r2SCAN meta-GGA run on Bi2FeSc8 in Immm, orthorhombic finished: calculated band gap with spin-orbit coupling = 0.00 eV
r2SCAN+rVV10 run on C20H8Br2O2 in P21/c finished: electron density of states mass = 2.7 m_e, effective density of conduction states at 300 K = 1.1e+20 per cm³, distance to the next conduction band = 0.00 eV, hole mass = 5.3 m_e, hole density of states mass = 6.3 m_e, effective density of valence states at 300 K = 4e+20 per cm³
r2SCAN shifted to the HSE06 gap with spin–orbit coupling run on BeYTlF6 in P21/m, monoclinic finished: onset of direct absorption at 1 per μm = 6.48 eV, calculated onset above band gap = 0.15 eV, onset of direct absorption at 10 per μm = 6.48 eV, direct absorption at 589 nm = 0.00 per μm, efficiency of an ideal solar cell 0.5 μm thick by direct absorption = 0.0 %
r2SCAN meta-GGA run on YMgGaSn in Pmmm finished: width of hyperbolic range = 0.00 eV, mean interband ε2 from 800 to 2500 nm = 31
r2SCAN meta-GGA run on FeCaBN in P4/nmm, tetragonal finished: field gradient Vzz (B) = -2.60 ×10²¹ V/m², field gradient's asymmetry (B) = 0.00, quadrupole coupling size (B) = 2.55 MHz, highest NQR line (B) = 1.28 MHz, field gradient Vzz (N) = -2.85 ×10²¹ V/m², field gradient's asymmetry (N) = 0.00
r2SCAN meta-GGA run on ZnMo4V5 in P4/mmm, tetragonal finished: electrons per atom (filled shells, V 3d) = 3.9, band centre from the Fermi level (filled shells, V 3d) = -1.61 eV, electrons per atom (filled shells, Mo 4d) = 5.4, band centre from the Fermi level (filled shells, Mo 4d) = -2.18 eV, electrons per atom (filled shells, Zn 3d) = 9.9, band centre from the Fermi level (filled shells, Zn 3d) = -7.16 eV
r2SCAN with spin–orbit coupling run on ordered Cd0.8Zn0.2O in I4, tetragonal finished: valence spin splitting = 0.00 meV, conduction spin splitting = 0.00 meV
HSE06 hybrid DFT run on NpLa3Rb3S8 in R-3m, rhombohedral finished: calculated band gap = 2.93 eV
HSE06 hybrid DFT run on GaAg2SrF8 in P2/m, monoclinic finished: calculated least direct gap = 0.88 eV
r2SCAN+U run on NiP2TeO8 in P-1, triclinic finished: net moment = 0.00 μB/atom
r2SCAN meta-GGA run on TaMnCoAl in F-43m finished: mean electron mass = 1.60 m_e
r2SCAN meta-GGA run on CoMgP in Pnma, orthorhombic finished: net moment = 0.00 μB/atom